First-principles data

Crystal; Symmetry; System; Functional; Result
HfZn2Ge; P4/mmm, #123; -; GGA-PBEsol; "lattice parameter a 3.907 Å; unit cell dimension c 4.140 Å"
Cd2Cl3Br; P3m1; O substituting for Br, 1 in 4; PBE+D3(BJ); "lattice parameter a 3.860 Å; unit cell dimension c 11.93 Å; mean dopant-site bond length (CN = 3) 2.288 Å; change in cell volume per atom -1.351 %"
MgInAlO4; Imma; Co substituting for Al, 1 in 4; GGA-PBEsol; "lattice parameter a 5.910 Å; lattice parameter b 6.122 Å; unit cell dimension c 8.601 Å; mean dopant-site bond length (CN = 6) 1.965 Å; change in cell volume per atom -0.265 %"
In3GaSe4; P3m1; P substituting for Se (site 2 of 4), 1 in 16; PBE+D3(BJ); "lattice parameter a 3.979 Å; unit cell dimension c 16.35 Å; mean dopant-site bond length (CN = 3) 2.505 Å; change in cell volume per atom -1.134 %"
Ge6Si17P; Cm; -; GGA-PBE; "lattice parameter a 13.57 Å; lattice parameter b 7.840 Å; unit cell dimension c 11.69 Å"
Sn7Ge3Si2; P3m1, #156; gallium on the tin site (site 5 of 7), doped with 14.3% gallium; GGA-PBE; "lattice parameter a 4.317 Å; unit cell dimension c 21.72 Å; mean dopant-site bond length (CN = 4) 2.667 Å; change in cell volume per atom -4.072 %"
ordered Ge1.5Si1.5N4; Pm, #6; -; GGA-PBEsol; "lattice parameter a 7.822 Å; lattice parameter b 2.994 Å; unit cell dimension c 7.829 Å"
ordered Si1.5Ge0.5C; C2, #5; arsenic on the germanium site, doped with 25% arsenic; GGA-PBEsol; "lattice parameter a 10.41 Å; lattice parameter b 4.659 Å; unit cell dimension c 6.859 Å; mean dopant-site bond length (CN = 4) 2.352 Å; change in cell volume per atom -0.506 %"
ordered Sn0.1875Si0.1875Ge0.625; Imm2, #44; -; GGA-PBE; "lattice parameter a 8.307 Å; lattice parameter b 8.312 Å; unit cell dimension c 11.76 Å"
MgPbO2; P4/nmm, #129; -; GGA-PBEsol; "lattice parameter a 3.979 Å; unit cell dimension c 9.101 Å"
C15 ZrMo2; Fd-3m, #227; hafnium on the zirconium site, doped with 12.5% hafnium; r²SCAN; "lattice parameter a 7.590 Å; mean dopant-site bond length (CN = 16) 3.176 Å; change in cell volume per atom -0.289 %"
Cd2ZnS2Se; Imm2, #44; -; GGA-PBEsol; "lattice parameter a 4.062 Å; lattice parameter b 12.13 Å; unit cell dimension c 5.782 Å; mass per unit volume 5.049 g/cm³; mean NN distance 2.407 Å; shortest interatomic distance 2.318 Å"